Simulation summary

Q: What does r²SCAN+SOC give for the V_Nb× defect (next to 5 Ge and 5 Pt) in NbPtGe (No. 11) (36-atom cell, μi = μi(pure element)) (remark: doubtful: it includes the strain energy of another functional's geometry)?
A: The defect formation energy is 0.76 eV.

Q: What does DFT-PBEsol give for the V_B× defect in H₄CuBO₄Cl (No. 85) (44-atom cell, μi = μi(pure element))?
A: The defect formation energy is 9.22 eV.

Q: What does r²SCAN+rVV10 give for the Hᵢ× defect in Ba₂MnS₃ (No. 62) (48-atom cell, μi = μi(pure element)) (remark: not the ground state; doubtful: it includes the strain energy of another functional's geometry)?
A: The defect formation energy is 1.66 eV.

Task: estimate the DFT-PBEsol result for the V_Zn× defect (5-fold site) in Ba₂MgZn₃Ga₄ (No. 115) (30-atom cell, μi = μi(pure element)).
Answer: defect formation energy 1.21 eV

Q: What does r²SCAN+SOC give for the V_La× defect (14-fold site) in La₅Ag₂Zn (No. 140) (32-atom cell, μi = μi(pure element)) (remark: doubtful: it includes the strain energy of another functional's geometry)?
A: The defect formation energy is 1.34 eV.

Q: What does SevenNet-l3i5+D3(BJ) (machine-learned potential) give for the Liᵢ× defect in Hf₂Zr₂S₅Se₃ (No. 156) (36-atom cell, μi = μi(pure element))?
A: The defect formation energy is -2.05 eV.

Q: What does r²SCAN+SOC give for the Rhᵢ× defect in YRhAu₂ (No. 139) (36-atom cell, μi = μi(pure element)) (remark: doubtful: it includes the strain energy of another functional's geometry)?
A: The defect formation energy is 3.29 eV.

Q: What does DFT-PBEsol give for the V_Pt× defect (5-fold site) in Ca₂ZrPt₃Ge₄ (No. 115) (30-atom cell, μi = μi(pure element))?
A: The defect formation energy is 1.84 eV.

Task: estimate the r²SCAN+D3(BJ)+SOC result for the V_Ag× defect in Cs₄Ag₂PBi (No. 38) (32-atom cell, μi = μi(pure element)) (remark: doubtful: it includes the strain energy of another functional's geometry).
Answer: defect formation energy 0.99 eV

Q: What does DFT (LDA) give for a neutral S interstitial in Pb7STe6 (C2/m) (42-atom cell, from the pure elements)?
A: The defect formation energy is 1.01 eV.

Task: estimate the DFT-PBEsol result for a neutral Ti vacancy (next to 6 N) in Ti4NbCN4 (R-3m) (40-atom cell, from the pure elements).
Answer: defect formation energy 3.78 eV

Q: What does SevenNet-l3i5 (machine-learned potential) give for the V_Cu× defect (next to 4 Cu and 8 Pt) in Pt₂Cu (No. 2) (platinum-rich, 36 atoms/cell)?
A: The defect formation energy is 0.75 eV.

Q: What does hybrid DFT (HSE06) give for the Bi_Se× defect in Bi₃Se₃O (No. 176) (28-atom cell, μi = μi(pure element)) (remark: doubtful: it includes the strain energy of another functional's geometry)?
A: The defect formation energy is 0.93 eV.

Q: What does hybrid DFT (HSE06) give for the Al_Ru× defect (8-fold site) in Ru₃PtAl₄ (No. 166) (32-atom cell, μi = μi(pure element)) (remark: doubtful: it includes the strain energy of another functional's geometry)?
A: The defect formation energy is 1.10 eV.

Q: What does hybrid DFT (HSE06) give for the V_Pt× defect in La₈RuIrPt₂ (No. 10) (24-atom cell, μi = μi(pure element)) (remark: doubtful: it includes the strain energy of another functional's geometry)?
A: The defect formation energy is 2.86 eV.

Task: estimate the r²SCAN+D4 result for the Srᵢ× defect in Sr₂Al₇Si (No. 115) (40-atom cell, μi = μi(pure element)).
Answer: defect formation energy 3.86 eV